Calculations on the reaction Ru(cymene)(chd) → Ru(cymene)* + chd* (Ru(cymene)(chd) = (1,3-cyclohexadiene)(p-cymene)ruthenium) on bare Co(0001) (1.47 nm² cell, gas at 10 Pa) with transition-state theory on r2SCAN+rVV10 (remark: this method missed its lab check on sticking probabilities; a lower, reacted state exists) yield an Arrhenius activation energy at 250 °C, relative to the adsorbed state of 1.03 eV, a log10(ν / s⁻¹) of the reaction out of the adsorbed state at 250 °C of 13.8, a decadic logarithm of the rate coefficient in s⁻¹ for reaction out of the adsorbed state at 250 °C of 3.9, a log10 of the backward rate constant (s⁻¹) at 250 °C of -12.5 and a log10 of the probability of reaction per gas-surface collision at 250 °C of -0.4.
With transition-state theory on rev-vdW-DF2//r2SCAN+rVV10, we obtain for the reaction C8H10N* + H2O → PhNMe2 + OH* at a full inhibitor layer of N,N-dimethylaniline (bound by PhNMe2 → C8H10N* + ½ H2; 2.0 per nm²) on clean W(110) (in-plane cell area 1.48 nm², pressure of the gas 10 Pa) (remark: r2SCAN+rVV10 missed its lab check on layers' densities and losses; a higher saddle may lie on the way; a lower path may exist) an Arrhenius activation energy at 250 °C, relative to the adsorbed state of 1.27 eV, a decadic logarithm of the rate coefficient in s⁻¹ for reaction out of the adsorbed state at 250 °C of -2.3, a log10 of the backward rate constant (s⁻¹) at 250 °C of 2.8 and a log10 of the probability of reaction per gas-surface collision at 250 °C of -14.8.
With transition-state theory on r2SCAN+rVV10, we obtain for the reaction O-H* + ZrCp(NMe2)3 → O-Zr(C5H5)(NMe2)2* + HNMe2 (ZrCp(NMe2)3 = (cyclopentadienyl)tris(dimethylamido)zirconium) at a full inhibitor layer of (dimethylamino)trimethylsilane (bound by SiMe3(NMe2) + H* → SiC3H9* + C2H7N; 2.5 per nm²), less one molecule per cell, on a-HfO2 (6.7 OH/nm²) (in-plane cell area 1.19 nm², pressure of the gas 10 Pa) (remark: not checked against measurements; a higher saddle may lie on the way; an unconfirmed saddle; one patch of a glass that a learned potential made; with estimated vibrations) an Arrhenius activation energy at 250 °C, relative to the adsorbed state of 0.59 eV, a log10(ν / s⁻¹) of the reaction out of the adsorbed state at 250 °C of 9.1, a decadic logarithm of the rate coefficient in s⁻¹ for reaction out of the adsorbed state at 250 °C of 3.4, a log10 of the backward rate constant (s⁻¹) at 250 °C of 6.9 and a log10 of the probability of reaction per gas-surface collision at 250 °C of -5.7.
With transition-state theory on r2SCAN+rVV10, we obtain for the reaction TiI4 → TiI3* + I* at a full inhibitor layer of aniline (bound by aniline → C6H6N* + ½ H2; 4.5 per nm²), less one molecule per cell, on clean TiN(100) (in-plane cell area 1.78 nm², pressure of the gas 10 Pa) (remark: not checked against measurements; from a constrained structure, not a true saddle; the top may be a constrained point on the way into the layer; with estimated vibrations) an Arrhenius activation energy at 400 °C, relative to the adsorbed state of 0.68 eV, a log10(ν / s⁻¹) of the reaction out of the adsorbed state at 400 °C of 12.2, a decadic logarithm of the rate coefficient in s⁻¹ for reaction out of the adsorbed state at 400 °C of 7.1, a log10 of the backward rate constant (s⁻¹) at 400 °C of 3.6 and a log10 of forward reaction events per site per second at 400 °C, disregarding the reverse reaction of -2.0.
With transition-state theory on HSE06-D3(BJ)//r2SCAN+rVV10, we obtain for the reaction O-H* + Zr(NMe2)4 → O-Zr(NMe2)3* + HNMe2 (Zr(NMe2)4 = tetrakis(dimethylamido)zirconium) at a full inhibitor layer of acetylacetone (enol) (bound by Hacac + OH* → C5H7O2* + H2O; 3.0 per nm²) on hydroxylated m-ZrO2(-111) surface (4.5 bridging OH/nm²) (in-plane cell area 1.33 nm², pressure of the gas 10 Pa) (remark: not checked against measurements; the inhibitors move aside, over an unknown barrier; with estimated vibrations) an Arrhenius activation energy at 250 °C, relative to the adsorbed state of 2.81 eV, a decadic logarithm of the rate coefficient in s⁻¹ for reaction out of the adsorbed state at 250 °C of -20.2, a log10 of the backward rate constant (s⁻¹) at 250 °C of 13.0 and a log10 of the probability of reaction per gas-surface collision at 250 °C of -33.5.
Calculations on the reaction O-H* + Cu(dmap)2 → O-Cu(dmap)* + Hdmap (Cu(dmap)2 = bis(1-dimethylamino-2-propoxo)copper) at a full inhibitor layer of (dimethylamino)trimethylsilane (bound by SiMe3(NMe2) + H* → SiC3H9* + C2H7N; 0.7 per nm²) on methylated amorphous SiO2 (a model of SiOCH), with 2.8 Si-CH3 and 1.4 OH per nm² (1.45 nm² cell, gas at 10 Pa) with transition-state theory on rev-vdW-DF2//r2SCAN+rVV10 (remark: not checked against measurements; one patch of a glass that a learned potential made; the slab may have a lower form; with estimated vibrations) yield an Arrhenius activation energy at 250 °C, relative to the adsorbed state of 0.61 eV, a decadic logarithm of the rate coefficient in s⁻¹ for reaction out of the adsorbed state at 250 °C of 6.4, a log10 of the backward rate constant (s⁻¹) at 250 °C of 11.2, an Ea for desorption of the gaseous product (Arrhenius, 250 °C) of 0.85 eV, a log10 k in s⁻¹ for the product desorption step at 250 °C of 11.1 and a log10 of the probability of reaction per gas-surface collision at 250 °C of -6.5.
With transition-state theory on optB88-vdW//r2SCAN+rVV10, we obtain for the reaction RuO4 → RuO3* + O* at a full inhibitor layer of butyl(dimethylamino)dimethylsilane (bound by SiMe2(nBu)(NMe2) → SiC8H20N* + ½ H2; 1.3 per nm²) on bare Cu(111) (1.48 nm² cell, gas at 10 Pa) (remark: not checked against measurements; with estimated vibrations) an Arrhenius activation energy at 250 °C, relative to the adsorbed state of 1.17 eV, a decadic logarithm of the rate coefficient in s⁻¹ for reaction out of the adsorbed state at 250 °C of 1.9, a log10 of the backward rate constant (s⁻¹) at 250 °C of 12.4 and a log10 of forward reaction events per site per second at 250 °C, disregarding the reverse reaction of 1.9.
Calculations on the reaction Ru(chd)(CO)2* + H2 → RuH(chd)(CO)2* + H* (with that H on an atom that held the fragment) on amorphous MoO3 with 4.1 OH per nm² (a model of molybdenum's native oxide), carrying the product of Ru(chd)(CO)3 → Ru(chd)(CO)2* + CO (in-plane cell area 1.46 nm², pressure of the gas 10 Pa) with transition-state theory on HSE06-D3(BJ)//r2SCAN+rVV10 (remark: not checked against measurements; a spin crossing wasn't calculated; its electronic state is in doubt; one patch of a glass that a learned potential made; the precursor's own reaction is doubtful) yield an Arrhenius activation energy at 250 °C, relative to the adsorbed state of 0.27 eV, a decadic logarithm of the rate coefficient in s⁻¹ for reaction out of the adsorbed state at 250 °C of 9.2 and a log10 of forward reaction events per site per second at 250 °C, disregarding the reverse reaction of 0.7.
Calculations on the reaction RuO4 → RuO3* + O* on clean Rh(111) (in-plane cell area 0.99 nm², pressure of the gas 10 Pa) with transition-state theory on optB88-vdW//r2SCAN+rVV10 (remark: r2SCAN+rVV10 missed its lab check on sticking probabilities; a bond of the adsorbed molecule is much longer than in the gas; a higher saddle may lie on the way; a lower path may exist; its electronic state is in doubt; r2SCAN+rVV10's magnetism here may be an artefact) yield an Arrhenius activation energy at 250 °C, relative to the adsorbed state of 0.02 eV and a decadic logarithm of the rate coefficient in s⁻¹ for reaction out of the adsorbed state at 250 °C of 12.5.
With transition-state theory on optB88-vdW//r2SCAN+rVV10, we obtain for the reaction ZnEt2 → C4H9Zn* + H* (by C-H scission; ZnEt2 = diethylzinc) at a full inhibitor layer of butanethiol (bound by BuSH → C4H9S* + ½ H2; 5.9 per nm²), less one molecule per cell, on bare Mo(110) (1.54 nm² cell, gas at 10 Pa) (remark: not checked against measurements; from a constrained structure, not a true saddle; other bonds change too; the top may be a constrained point on the way into the layer; with estimated vibrations) an Arrhenius activation energy at 250 °C, relative to the adsorbed state of 0.37 eV, a decadic logarithm of the rate coefficient in s⁻¹ for reaction out of the adsorbed state at 250 °C of 8.5, a log10 of the backward rate constant (s⁻¹) at 250 °C of 0.0 and a log10 of the probability of reaction per gas-surface collision at 250 °C of -4.3.
Calculations on the reaction MoO2Br* + H2 → MoHO2* + HBr on amorphous WO3 with 4.1 OH per nm² (a model of tungsten's native oxide), carrying the product of O-H* + MoO2Br2 → O-MoO2Br* + HBr (1.46 nm² cell, gas at 10 Pa) with transition-state theory on rev-vdW-DF2//r2SCAN+rVV10 (remark: not checked against measurements; one patch of a glass that a learned potential made) yield an Arrhenius activation energy at 250 °C, relative to the adsorbed state of 1.03 eV, a decadic logarithm of the rate coefficient in s⁻¹ for reaction out of the adsorbed state at 250 °C of 0.1, a log10 of the backward rate constant (s⁻¹) at 250 °C of 11.3, an Ea for desorption of the gaseous product (Arrhenius, 250 °C) of 0.23 eV, a log10 k in s⁻¹ for the product desorption step at 250 °C of 11.9 and a log10 of the probability of reaction per gas-surface collision at 250 °C of -12.4.
Calculations on the reaction Ru(tmm)(CO)3 → RuC7H6O3* (in which the surface's O-H bond parts; Ru(tmm)(CO)3 = tricarbonyl(trimethylenemethane)ruthenium) at a full inhibitor layer of aniline (bound by aniline + OH* → C6H6N* + H2O; 3.3 per nm²) on hydroxylated hexagonal La2O3(0001) (10.0 OH/nm²) (in-plane cell area 1.20 nm², pressure of the gas 10 Pa) with transition-state theory on rev-vdW-DF2//r2SCAN+rVV10 (remark: not checked against measurements; the inhibitors move aside, over an unknown barrier; the slab has a lower form; the surface has many forms, and lower ones may exist; with estimated vibrations) yield an Arrhenius activation energy at 250 °C, relative to the adsorbed state of 1.87 eV, a decadic logarithm of the rate coefficient in s⁻¹ for reaction out of the adsorbed state at 250 °C of -5.7 and a log10 of the probability of reaction per gas-surface collision at 250 °C of -18.3.
With transition-state theory on rev-vdW-DF2//r2SCAN+rVV10, we obtain for the reaction Hf(OtBu)4 → C16H35HfO4* + H* (by C-H scission; Hf(OtBu)4 = tetrakis(tert-butoxo)hafnium) at a full inhibitor layer of (dimethylamino)trimethylsilane (bound by SiMe3(NMe2) → SiC5H14N* + ½ H2; 1.9 per nm²) on clean Ru(0001) (in-plane cell area 1.57 nm², pressure of the gas 10 Pa) (remark: not checked against measurements; an unconfirmed saddle; the inhibitors move aside, over an unknown barrier; with estimated vibrations) an Arrhenius activation energy at 250 °C, relative to the adsorbed state of 1.12 eV and a decadic logarithm of the rate coefficient in s⁻¹ for reaction out of the adsorbed state at 250 °C of 0.5.
With transition-state theory on optB88-vdW//r2SCAN+rVV10, we obtain for the reaction Hf(NMe2)4 → Hf(NMe2)3* + NMe2* (Hf(NMe2)4 = tetrakis(dimethylamido)hafnium) at a full inhibitor layer of aniline (bound by aniline → C6H6N* + H*; 3.6 per nm²) on clean CoSi2(111) whose top three atomic planes are Si, Co and Si, in that order (in-plane cell area 1.10 nm², pressure of the gas 10 Pa) (remark: not checked against measurements; a surface atom is drawn up, over an unknown barrier; from a constrained structure, not a true saddle; with estimated vibrations) an Arrhenius activation energy at 250 °C, relative to the adsorbed state of 3.77 eV, a decadic logarithm of the rate coefficient in s⁻¹ for reaction out of the adsorbed state at 250 °C of -28.9 and a log10 of the probability of reaction per gas-surface collision at 250 °C of -39.4.
With transition-state theory on optB88-vdW//r2SCAN+rVV10, we obtain for the reaction O-H* + Hf(OiPr)4 → O-Hf(OiPr)3* + iPrOH (Hf(OiPr)4 = tetraisopropoxohafnium) on a-Al2O3 (7.2 OH/nm²) (in-plane cell area 2.22 nm², pressure of the gas 10 Pa) (remark: r2SCAN+rVV10 missed its lab check on sticking probabilities; a lower path may exist; includes a surface proton's move; one patch of a glass that a learned potential made; the slab has a lower form) an Arrhenius activation energy at 250 °C, relative to the adsorbed state of 0.27 eV and a decadic logarithm of the rate coefficient in s⁻¹ for reaction out of the adsorbed state at 250 °C of 9.9.
With transition-state theory on r2SCAN+rVV10, we obtain for the reaction MoO2Br2 → MoO2Br* + Br* on bare cubic-phase TaN(100) with a distortion (in-plane cell area 1.54 nm², pressure of the gas 10 Pa) (remark: this method missed its lab check on sticking probabilities; a structure isn't fully relaxed; other bonds change too; the ideal slab's distortion is peculiar to this cell) an Arrhenius activation energy at 250 °C, relative to the adsorbed state of 0.57 eV, a log10(ν / s⁻¹) of the reaction out of the adsorbed state at 250 °C of 12.8, a decadic logarithm of the rate coefficient in s⁻¹ for reaction out of the adsorbed state at 250 °C of 7.3, a log10 of the backward rate constant (s⁻¹) at 250 °C of 10.5 and a log10 of forward reaction events per site per second at 250 °C, disregarding the reverse reaction of 4.1.